| Compound | Space group | System | Method | Result |
|---|---|---|---|---|
| HfZrSi₂ | P4/mmm, tetragonal | - | optB88-vdW | calculated band gap 0.00 eV |
| Rh2Zn4GeSi | P-6m2 | (11-20) surface, 4.1 Å film | optB88-vdW | density of states within about 0.2 eV of the Fermi level 0.643 states/eV per atom |
| FeCo₆Pd (11-20) | P3m1, trigonal | 3.8 Å film | DFT-PBEsol | calculated band gap 0.00 eV |
| SnSi4CGe4 | I-4m2 | P substituting for C, 1 in 5 | hybrid DFT (HSE06) | density of states within about 0.4 eV of the Fermi level 0.109 states/eV per atom |
| SrMgGa4 | P-6m2 | (11-20) surface, 11.0 Å film | r2SCAN+D3(BJ) | work function 3.62 eV |
| KBaHgSb (110) | F-43m, cubic | 14.4 Å film | N12-SX | electron affinity 2.02 eV |
| Ta3Nb4Mn | P4/mmm | - | DFT (r2SCAN) | volume 17.1 Å³/atom |
| Ti₃W₃Al₂ (10-10) | R32, rhombohedral | 6.1 Å film | DFT-PBEsol | work function 4.06 eV |